| Formula | Symmetry | System | Functional | Remark | Result |
|---|---|---|---|---|---|
| an extra Sb atom in organosilicate glass (SiCOH) with one methyl group to three Si | - | charge -1, mean over cells' lowest sites | DFT (r2SCAN) | the glass is a bond-switching model | net atomic charge of Sb from Bader analysis -0.11 e; total magnetisation 0.0 μB |
| TiAlN2 | I41/amd, No. 141 | Sb_N, ordered phase of the alloy | DFT (r2SCAN) | - | q_Bader(Sb) -1.56 e; local magnetic moment on Sb 0 μB; Ω_rel 25.8 Å³; shortest Sb-Al interatomic distance 2.31 Å; shortest Sb-Ti interatomic distance 2.38 Å; shortest Sb-N interatomic distance 2.91 Å |
| hydroxylated α-Al2O3(0001) termination with 15.3 μ-OH/nm² | - | Sb atom (in C4H12N2Sb; bonded to 2 N, and to O of the surface) of the adsorbed product of the step O-H* + Sb(NMe2)3 → O-Sb(NMe2)2* + HNMe2, adsorbed at a surface density of 0.73 × 10¹⁴ per cm² | r2SCAN on r2SCAN+rVV10 geometries | the product may have lower forms; less sure, as electrons probably drifted into a level that the hole pulls down | Bader charge of Sb with the core hole (hole charge included) 2.05 e; Bader electrons gained by the adsorbate upon core-hole creation (overestimates the charge transfer) 0.28 |
| Si(100)-(2×1), with one H on each dimer atom | - | Sb atom (in C4H10O2Sb; bonded to 2 O, and to Si of the surface) of the adsorbed product of the step Si-H* + Sb(OEt)3 → Si-Sb(OEt)2* + EtOH, coverage 0.85 per nm² | r2SCAN on r2SCAN+rVV10 geometries | the product may have lower forms; less sure, as electrons probably drifted into a level that the hole pulls down | Bader charge of Sb with the core hole (hole charge included) 1.27 e; Bader electrons gained by the adsorbate upon core-hole creation (overestimates the charge transfer) 0.65 |